[HSE06+D3(BJ)] BiSbSe2Te (No. 8): electron band mass = 0.42 m₀
[PBEsol] MgMnCr4Se8 (F-43m) (remark: doubtful): electron band mass = 0.48 m₀
[PBEsol] Mg2PbSnS4 (No. 25): electron band mass = 0.25 m₀
[r2SCAN+D4] ordered Cd0.8Zn0.2S (No. 160): electron band mass = 0.16 m₀
[r2SCAN+D3(BJ)-ATM] SrGeN2O8 (No. 12): electron band mass = 0.66 m₀
[PBEsol] BiScS3 (No. 11) (remark: doubtful): electron band mass = 0.99 m₀
[vdW-DF3-opt1] Na2CdGeSe2S2 (No. 5): electron band mass = 0.45 m₀
[r2SCAN] ordered Rb0.5K0.5LiSe (No. 99): electron band mass = 0.30 m₀
[r2SCAN] ZrHgSe2 (No. 160): electron band mass = 0.41 m₀
[rVV10] Li2SnI6 (No. 148) (remark: doubtful): electron band mass = 1.04 m₀
[HLE17] SrMgTi2N4 (No. 99) (remark: doubtful): electron band mass = 0.39 m₀
[PBEsol] ordered In0.5Ga0.5BN2 (No. 160): electron band mass = 0.31 m₀